Computed values

formula & space group & system & functional & remark & surface energy [J/m2] \\
\hline
TiAlNb2C4 & C2/m & (010) slab, 4.6 Å slab & DFT-HSE06 & doubtful: it includes the strain energy of another functional's geometry & 3.6 \\
In3Al2P5 & C2/m & (010) surface, 3.7 Å film & PET-MAD-S 1.6 (machine-learned potential) & - & 0.5 \\
Ga2Sn2Bi & I4/mmm & (101) slab, 7.5 Å slab & DFT-r2SCAN & - & 0.3 \\
Ba2TlPCl2 & P-6m2 & (11-20) surface, 6.6 Å film & DFT-r2SCAN & - & 0.4 \\
Sr2Ag2Ga & C2/c & (100) slab, 15.0 Å slab & PET-MAD-S 1.6 (machine-learned potential) & - & 0.6 \\
SrLa4Te5 & I4/mmm & (100) slab, 4.5 Å slab & DFT-PBEsol & - & 0.8 \\
TiMo3 & P21/m & (010) slab, 8.8 Å slab & DFT-HSE06 & doubtful: it includes the strain energy of another functional's geometry & 2.9 \\
In4GaAsSb4 & Imm2 & (100) slab, 9.0 Å slab & DFT (LDA) & doubtful: it includes the strain energy of another functional's geometry & 0.5 \\